DFT results

Crystal	Case	Theory	Remark	Theoretical E$_{gap}$ (counting any defect levels) [eV]
polar orthorhombic Hf$_{0.5}$Zr$_{0.5}$O$_2$ (space group 29) with cation-site Y at 12.5% and compensating O vacancies on 3.12% of the O sublattice	clamped to the polar phase's (001) plane at 0% biaxial strain, in its own lowest orientation, one quasi-random Hf14Zr14Y4O62 cell	HSE06 on r2SCAN+rVV10 geometries	not checked against measurements	5.33
Zn$_{0.67}$Mg$_{0.33}$O with 4.17% cation-site Hf doping compensated by 4.17% cation-site vacancies in the layered-hexagonal (h-BN-type) phase, layers held planar	stress-free, one quasi-random Zn28Mg16Hf2O48 cell	HSE06 on r2SCAN+rVV10 geometries	this method missed its lab check	3.28